atomic N adsorbed on Ru(0001), with a full layer of H in fcc hollows, coverage 0.99 per nm² by vdW-DF2 (remark: at best metastable, as a reacted form is lower in r2SCAN+rVV10; a bond of the surface opens) -> shortest bond from adsorbate N to surface Ru 1.97 Å